Simulation summary

crystal; space group; functional; remark; energy of formation [eV/atom]
rhombohedral Tl4CdSb4Te; R3m, rhombohedral; vdW-DF2; -; 0.05
trigonal Pb3Ge2Si; P3m1, trigonal; OFR2; doubtful: it includes the strain energy of another functional's geometry; 0.30
tetragonal ZnCu2Au; I4/mmm, tetragonal; PET-OMAD-S (machine-learned potential); -; -0.13
La4S4TeSe; C2/m; r2SCAN+D4+SOC; -; -2.37
rhombohedral Zn2Zr3La2; R3m, rhombohedral; r²SCAN; -; -0.10
In5P3AsSb; Cm; PET-MAD-S 1.6 (machine-learned potential); -; -0.32
Hf4GeSn3; P-43m; r²SCAN; -; 0.59
cubic AgPt6Mg; Fm-3m, cubic; SG4; -; -0.25
In2Ga2AlN5; R3m; PET-OMat-S (machine-learned potential); -; -0.39
tetragonal Zr3Pb4O10; I4/mmm, tetragonal; MACE-MPA-0 (machine-learned potential); -; -2.37
rhombohedral SnCuAsTe; R3m, rhombohedral; PET-MAD-S 1.6 (machine-learned potential); -; -0.13
cubic K2SiH6; Fm-3m, cubic; MACE-MPA-0 (machine-learned potential); -; -0.24
Mg2CdZnTe4; I-4; LDA; doubtful: it includes the strain energy of another functional's geometry; -0.58
monoclinic SnAg4Au; C2/m, monoclinic; r2SCAN+rVV10; -; -0.03
orthorhombic AlCuNi; Cmcm, orthorhombic; optB88-vdW; -; -0.41
TaPt2Ag; I4/mmm; PBEsol; -; -0.43
monoclinic ZnCd4MgO6; Pm, monoclinic; r²SCAN; -; -1.43
rhombohedral InV2N; R-3m, rhombohedral; PBEsol; -; -0.70
rhombohedral Zn3Ca2STe4; R3m, rhombohedral; PBEsol+D3; -; -0.76
orthorhombic BaSe3; Cmcm, orthorhombic; LDA; -; -0.98
tetragonal Ni5Fe4; I4/mmm, tetragonal; r2SCAN+rVV10; -; -0.08
Ti2VBi; P4/mmm; PBEsol; -; -0.08
CuAgBi; P63mc; PET-OMAD-S (machine-learned potential); doubtful: it relaxed to a cell whose proportions differ from the given one's by over 8%; 0.23
monoclinic ZrHfLa2O7; Cm, monoclinic; TM; -; -3.45